delafossite AgScO$_2$ by DFT-r2SCAN → volume per atom 14 Å³/atom
indium aluminum selenide In$_2$AlSe$_4$ (I$\bar{4}$) by PET-MAD-S 1.6 (machine-learned potential) → volume per atom 29 Å³/atom